## Au at the Σ17 (410)[001] symmetric tilt grain boundary in fcc Cu, one solute atom per 0.79 nm²
r2SCAN results
remark: not checked against measurements
solute segregation energy at the as-cleaved fracture surface, no redistribution to more stable sites, relative to a substitutional site in bulk Cu (negative means attraction to the surface): -0.59 eV